r2SCAN on r2SCAN+rVV10 geometries run on slab model of the orthorhombic Pca21 ZrO₂ (011) surface (free-standing, 8 cation layers), polar axis c, with 1 H2O taken up on each face and 1 × (H⁺ taken off on the positive face and H⁺ added on the negative face) per 38 Å² cell (remark: not checked against measurements; sensitive to the arrangement of H) finished: vacuum level (VL) offset of the +P face with respect to the −P face = 0.12 eV